Simulation summary

We ran r²SCAN on a Zn atom (bonded to 4 O; 3.91 Å from the defect) at an O vacancy holding one H (charge -1; as H on metal; the missing O was bonded to 3 In and 1 Ga; nearest metals In at 1.6 Å, In at 1.8 Å, In at 2.2 Å, Zn at 3.5 Å and Ga at 3.6 Å) in amorphous InGaZnO₄ (remark: such values missed their lab check; a learned potential made the glass; metals trap two of the electrons, and in HSE06 such forms are almost never as stable as charge +1) and found that its ⁶⁷Zn quadrupole coupling C_Q (eQV_zz/h) is 34.7 MHz and its electric field gradient asymmetry parameter is 0.25.